Calculated properties

compound, symmetry, system, functional, remark, result
(101)-oriented alpha-cristobalite SiO2 with a silanol number of 4.9 OH/nm2 (all single silanols), -, "reaction O-Sn(tBu)(NMe2)2* + NH3 → O-Sn(tBu)(NH2)(NMe2)* + HNMe2 (co-reactant's ligand exchange; following O-H* + Sn(tBu)(NMe2)3 → O-Sn(tBu)(NMe2)2* + HNMe2; the grafted Sn is bonded to one O of the surface), A_cell = 1.63 nm²", transition-state theory on HSE06-D3(BJ)//r2SCAN+rVV10 with a ωB97M-V cluster correction, r2SCAN+rVV10 missed its lab check on barriers; a lower path may exist, "log10 of the rate constant of crossing the barrier in s⁻¹ (from the adsorbed state, 300 °C) 3.3; log10 of the rate constant of crossing the barrier in s⁻¹ (from the adsorbed state, 400 °C) 4.5"
Ti5Si3, P63/mcm, "Cl migration by the interstitial mechanism, in the fastest direction, along [001], under 1 bar of Cl2, as if the solution stayed dilute and no compound formed", RPBE + harmonic transition-state theory on rescaled r2SCAN geometries and vibrations, "not checked against measurements; one saddle of the network is mostly a move of host atoms, with an assumed prefactor; beyond the dilute limit, so only a formal value", log10 of the permeability in atoms/(m s) (100 °C) -5.1; log10 of the permeability in atoms/(m s) (400 °C) 4.6; log10 of the permeability in atoms/(m s) (800 °C) 9.2
amorphous gallium zinc oxide with an atomic Ga:Zn ratio of 1:5, -, "Zn atom (bonded to 4 O and 1 H; to 4 O without the defect; 2.02 Å from the defect) at interstitial H (charge -1; as H on metal; nearest metals Zn at 1.5 Å, Zn at 2.0 Å, Zn at 2.7 Å, Zn at 2.8 Å and Zn at 3.0 Å)", DFT-r2SCAN, "not checked against measurements; a learned potential made the glass; usually not the lowest form at this charge; without the cell's charged background, about 0.2 eV higher per unit of positive charge; with the core hole its sign may differ", initial-state Zn 1s binding-energy shift (relative to its element's mean in the defect-free film) 0.33 eV; initial-state Zn 1s binding-energy shift (relative to the same atom without the defect) 0.15 eV
amorphous SrTiO3 network, -, "reaction Ti-O + H2 → Ti-H + H-O of one molecule with one Ti-O bond, for one 1.79 Å Ti–O bond chosen for a low-energy transition state, attacked Ti bonded to 5 O, leaving O bonded to 1 Ti and 3 Sr at 108°, 119° and 131° to that bond", rev-vdW-DF2 on r2SCAN+rVV10 geometries, the same calculation in r2SCAN+rVV10 missed its lab check on reaction energies; a learned potential made the glass; other bonds change too; the search is unsure in glasses with a metal; reducing the cations instead may be far more favourable; the attacked bond doesn't fully break, "reaction energy (from the free gas and the empty glass, negative if favourable) 0.38 eV"
bixbyite-structure In2O3(111) carrying 3.4 bridging F per square nanometre after fluorination, -, "recoil ejection of F from the surface, kicked atom F, the highest in the slab, with 2 F-In bonds to the surface, launched at 50° to the outward surface normal, azimuth random among open directions, cell area 1.78 nm², 0 K", r2SCAN molecular dynamics, "not checked against measurements; a weaker kick sends it skimming sideways, and might free it in the end", threshold recoil energy 9.35 eV; ratio of the threshold recoil energy to the frozen-atom removal energy 1.80
cyclic C(CHCH3)CHCHCHCH adsorbed on the Rh(100) surface, -, -, r2SCAN+rVV10//rev-vdW-DF2, the same calculation in rev-vdW-DF2 missed its lab check on binding energies, harmonic free energy of adsorption at 10 Pa (200 °C) -3.14 eV; harmonic free energy of adsorption at 10 Pa (300 °C) -2.84 eV; harmonic free energy of adsorption at 10 Pa (400 °C) -2.54 eV
Ta2Si (tantalum silicide), "I4/mcm, No. 140", "freestanding 1.6-nm-thick (110)-oriented thin film, 15-atomic-layer slab, both surfaces Ta-terminated, unrelaxed spacing of 0.75 Å to the subsurface Si layer, T = 300 K, transport along [001]", RPBE on rescaled r2SCAN geometries, not checked against measurements, ballistic conductance per width (Fermi level shifted by -0.2 eV) 11.0 G₀/nm; ballistic conductance per width (Fermi level shifted by -0.1 eV) 12.6 G₀/nm; ballistic conductance per width (Fermi level shifted by +0.1 eV) 11.1 G₀/nm; ballistic conductance per width (Fermi level shifted by +0.2 eV) 9.56 G₀/nm
a-InGaZnO (In:Ga:Zn = 3:2:1), -, "O atom (bonded to 1 In, 1 Ga and 2 Zn; 2.67 Å from the defect) at interstitial H (charge -1; as H on metal; nearest metals Ga at 1.6 Å, In at 2.3 Å, Zn at 2.7 Å, In at 2.8 Å and In at 3.3 Å)", DFT-r2SCAN, "not checked against measurements; a learned potential made the glass; usually not the lowest form at this charge; without the cell's charged background, about 0.2 eV higher per unit of positive charge; with the core hole its sign may differ", initial-state O 1s binding-energy shift (relative to its element's mean in the defect-free film) 0.13 eV; initial-state O 1s binding-energy shift (relative to the same atom without the defect) -0.09 eV